Calculated properties

PBEsol+D3 predicts that Ga2Al3Sb5 (gallium aluminum antimonide) (Cm, #8) ((001) biaxial strain, ε = -1.5%) has a hole mass (harmonic mean over directions) of 0.105 m_e.
mBJ predicts that CsBiF4 (R-3m) (at 6 GPa) has a hole mass (harmonic mean over directions) of 1.984 m_e.
vdW-DF-cx gives ZnSnO2 (zinc tin oxide) (P4mm, #99) (at 3 gigapascals) (remark: doubtful) a hole mass (harmonic mean over directions) of 0.560 m_e.
DFT-PBE predicts that Be2Li2GeS (P4mm, #99) has a hole mass (harmonic mean over directions) of 0.481 m_e.